When Eu6TeO12 in R-3, #148 is calculated with HSE06, the theoretical energy gap is 3.2 eV.

We ran r²SCAN+rVV10 on Zn3SnO2F6 in P2/m, #10 and found that its theoretical energy gap is 3.0 eV.